Crystal; Functional; Ideal work of separation [J/m2]; Closest atomic contact across the interface [angstrom]; Interface dipole barrier [eV]
R-3 CrBr3(0001) on P63/mmc MoTe2(0001); r2SCAN+rVV10; 0.301; 4.00; -0.00465
P-421m BaSe3(001) on C2/c BiVO4(010); r2SCAN+rVV10; 0.466; 2.71; 0.182